We ran DFT (PBEsol) on KRbNa2S2 (space group P4mm) and found that its conduction-band effective mass is 0.28 m_0. We ran r2SCAN meta-GGA on TiPdAu (space group I4mm) and found that its DOS near EF (about ±0.2 eV) is 0.467 states/eV per atom and its ⟨vF⟩ is 4.010 10⁵ m/s. We ran r2SCAN meta-GGA on Mg2La3Zn (space group Cmmm) and found that its mean atomic volume is 29.6 Å3/atom. When GdRbS2 (space group R-3m) is calculated with PBEsol+U+SOC, the net magnetic moment μ is 1.74 μB/atom. We ran DFT (PBEsol) on Ba2CuAu (space group R3m) (on the lattice of Ba2CuZn) and found that its phonon-limited in-plane resistivity ρab at 300 K is 27.08 μΩ cm, its phonon-limited resistivity along the c axis at 300 K is 31.42 μΩ cm, its electron-phonon mass enhancement parameter λ is 0.186 and its electron mean free path λ (300 K) is 13.00 nm. We ran DFT (PBEsol) on Ga2B4As3Sb3 (space group P3m1) and found that its bulk modulus K is 93 GPa. We ran r2SCAN meta-GGA on AgCu2Sn4 (space group R-3m) (remark: without LO-TO splitting) and found that its ω_max(Γ) is 169 1/cm. We ran AM05 on TaRu5Al4 (space group P4/mmm) and found that its DOS near EF (about ±0.2 eV) is 0.584 states/eV per atom. When KMg2Cd2As3 (space group R-3m) is calculated with BLYP, the calculated band gap is 0.16 eV. We ran r2SCAN meta-GGA on Th2N2Se (space group P-3m1) (uniaxial strain ε = +2% along [1-100]) and found that its calculated band gap is 1.73 eV. When Mn2Ge (space group P63/mmc) (+1% (0001) biaxial strain) is calculated with r2SCAN meta-GGA, the (0001) out-of-plane strain is -0.171 %. When ZrTi2Se6 (space group R-3) (+3% biaxial strain in the (0001) plane) is calculated with GFN1-xTB (tight binding) (remark: doubtful: it relaxed to a cell whose proportions differ from the given one's by over 8%), the DOS near EF (about ±0.2 eV) is 1.912 states/eV per atom, the strain energy per atom is 12.03 meV atom⁻¹ and the average in-plane normal stress (+ tensile, − compressive) is 2.718 GPa.